compound  space group  case  method  remark  result
Ba6SbP3  P21/m  at 600 K  r²SCAN+rVV10  -  a-axis lattice thermal conductivity of a single 100 nm grain 0.43 W/mK; lattice thermal conductivity along the b axis within a single 100 nm grain 0.74 W/mK; κ_L along c in a single 100 nm grain 0.54 W/mK
defect chalcopyrite zinc gallium selenide  I-4, tetragonal  -  DFT (r2SCAN)  -  single-axis rms displacement u_rms (Zn, 0 K) 0.048 Å; single-axis rms displacement u_rms (Ga, 0 K) 0.044 Å; single-axis rms displacement u_rms (Se, 0 K) 0.043 Å
monoclinic RbCu3S2  C2/m, monoclinic  p-type carriers  r²SCAN + spin-orbit coupling  The undoped crystal's own electrons and holes change the coefficient by 10 μV/K or more up to 10¹⁹ per cm³ at 900 K, and the second set's often at heavier doping and lower temperature too. Those values hang on the gap, and on giving electrons and holes the same relaxation time. r2SCAN usually makes a gap too narrow. HSE06 gives these bands a gap of 1.54 eV  Seebeck coefficient (1e+18 cm⁻³ doping, 300 K) 618 μV/K; Seebeck coefficient (1e+19 cm⁻³ doping, 300 K) 420 μV/K; Seebeck coefficient (1e+20 cm⁻³ doping, 300 K) 224 μV/K; Seebeck coefficient (1e+21 cm⁻³ doping, 300 K) 53 μV/K
tetragonal BiOS  I4/mmm, tetragonal  -  r²SCAN+rVV10 and r²SCAN  -  electron–LO-phonon coupling constant α_e 1.15; E_b (electron polaron) 45 meV; Fröhlich electron-phonon coupling parameter for holes 1.42; hole-polaron binding energy E_b 57 meV; mean energy of the longitudinal polar phonons 39 meV
tetragonal ordered CuIn0.5Al0.5Te2  I-42m, tetragonal  -  HSE06 + spin-orbit coupling  -  undoped thermopower at 600 K with ∇T along a -404 μV/K; undoped thermopower at 900 K with ∇T along a -285 μV/K; intrinsic S_cc(600 K) -203 μV/K; intrinsic S_cc(900 K) -96 μV/K
orthorhombic CuMg3Sn2S8  Imm2, orthorhombic  -  DFT (r2SCAN)  -  vibrational free energy F_vib at T = 50 K 39 meV per atom; vibrational free energy F_vib at T = 100 K 37 meV per atom; vibrational free energy F_vib at T = 200 K 22 meV per atom; vibrational free energy F_vib at T = 298 K -3 meV per atom; vibrational free energy F_vib at T = 600 K -120 meV per atom; vibrational free energy F_vib at T = 1000 K -335 meV per atom
monoclinic ordered NiGe0.75Si0.25  P2_1/m, monoclinic  -  DFT (r2SCAN)  -  centroid of the Ni-projected phonon DOS 196 cm⁻¹; centroid of the Ge-projected phonon DOS 182 cm⁻¹; centroid of the Si-projected phonon DOS 296 cm⁻¹
rhombohedral Li5Sn2  R-3m, rhombohedral  -  DFT (r2SCAN)  -  frequency-pressure slope of the highest phonon mode 13.0 cm-1/GPa; −d ln ω_max/d ln V 1.09; min. Grüneisen γ (modes ≥ 50 cm-1) 0.9; K_0 31 GPa
tetragonal BeCdSn2P4  I-4, tetragonal  at 300 K  DFT (r2SCAN)  -  phonon thermal conductivity along the a axis 18 W/mK; lattice thermal conductivity along the b axis 18 W/mK; lattice thermal conductivity κ_l in the c direction 17 W/mK
trigonal La3Ga5SiO14 (langasite)  P3, trigonal  -  DFT (r2SCAN)  -  atomic volume 12.8 Å³ per atom
monoclinic HfF4 (hafnium tetrafluoride)  C2/c, monoclinic  at 300 K  DFT (r2SCAN)  -  phonon thermal conductivity along the a axis 2.8 W/mK; lattice thermal conductivity along the b axis 2.7 W/mK; lattice thermal conductivity κ_l in the c direction 3.2 W/mK
MnIn2Se3S  P1  -  r²SCAN+rVV10  -  centroid of the Mn-projected phonon DOS 162 cm⁻¹; centroid of the In-projected phonon DOS 124 cm⁻¹; centroid of the Se-projected phonon DOS 143 cm⁻¹; centroid of the S-projected phonon DOS 238 cm⁻¹
ZnTiSb2O6  P1  -  DFT (r2SCAN)  -  highest polar LO phonon frequency 793 cm⁻¹
hexagonal Zr5Sn3N  P6_3/mcm, hexagonal  -  PBEsol + spin-orbit coupling  -  plasma frequency along the a axis 2.2 eV; plasma frequency ω_p along c 3.0 eV
triclinic C12H2AgBr2N4  P-1, triclinic  electron carriers  r²SCAN + spin-orbit coupling  The undoped crystal's own electrons and holes change the coefficient by 10 μV/K or more up to 10¹⁸ per cm³ at 300 K, up to 10²⁰ at 600 K and up to 10²⁰ at 900 K, and the second set's often at heavier doping and lower temperature too. Those values, of which some even have their sign reversed, hang on the gap, and on giving electrons and holes the same relaxation time. r2SCAN usually makes a gap too narrow. HSE06 gives these bands a gap of 0.55 eV  Seebeck coefficient (1e+18 cm⁻³ doping, 300 K) -484 μV/K; Seebeck coefficient (1e+19 cm⁻³ doping, 300 K) -418 μV/K; Seebeck coefficient (1e+20 cm⁻³ doping, 300 K) -227 μV/K; Seebeck coefficient (1e+21 cm⁻³ doping, 300 K) -46 μV/K
monoclinic K2B2S7  C2/c, monoclinic  electron carriers  HSE06 + spin-orbit coupling  -  Seebeck coefficient (1e+18 cm⁻³ doping, 300 K) -624 μV/K; Seebeck coefficient (1e+19 cm⁻³ doping, 300 K) -426 μV/K; Seebeck coefficient (1e+20 cm⁻³ doping, 300 K) -232 μV/K; Seebeck coefficient (1e+21 cm⁻³ doping, 300 K) -62 μV/K